Relaxed structures from a DFT study of the aqueous cleavage of the Si-N bond of SiF3-N(SiH3)2 (a cluster model of silicon nitride) by water (helped by H3PO4); 3 further explicit waters

They can include metastable forms and fragments. Learned potentials proposed many of the starting structures.

An intermediate (3 F, 17 H, 1 N, 8 O, 1 P and 3 Si atoms, singlet), relaxed in B3LYP-D4 in a continuum of water:
33
pbc="F F F"
F 0.535 -1.868 1.127
Si -0.755 -0.997 0.615
F -1.167 0.294 1.55
F -1.767 -1.975 1.549
N -1.6 -1.342 -0.851
Si -3.113 -2.226 -0.757
Si -0.97 -0.814 -2.4
O -0.388 3.46 -1.544
O 2.911 0.149 -0.41
P 1.611 0.967 -0.154
O 1.661 1.652 1.236
O 0.376 0.079 -0.282
O 1.612 2.043 -1.243
O 3.327 -1.688 1.383
O 2.413 0.224 3.181
O -2.305 2.439 0.026
H -4.079 -1.58 0.163
H -3.719 -2.217 -2.111
H -2.931 -3.643 -0.359
H 0.418 -1.274 -2.639
H -1.048 0.652 -2.597
H -1.819 -1.442 -3.443
H 0.742 2.663 -1.363
H 2.574 -2.299 1.293
H -2.941 1.932 -0.504
H -1.116 3.099 -0.961
H 1.671 -0.139 3.691
H 4.13 -2.233 1.371
H 3.124 -0.586 0.258
H 1.931 1.071 2.059
H 2.812 -0.546 2.714
H -1.911 1.784 0.63
H -0.218 4.362 -1.229
